Q: What does MACE-MPA-0 (machine-learned potential) give for ordered Hf0.25Zr0.75S2 (space group P-4m2) (remark: without LO-TO splitting)?
A: The highest Γ-point phonon frequency is 330 1/cm.

Q: What does WC give for RbAgI2 (space group P-3m1) (under an applied pressure of 3 GPa) (remark: without LO-TO splitting)?
A: The highest Γ-point phonon frequency is 127 1/cm.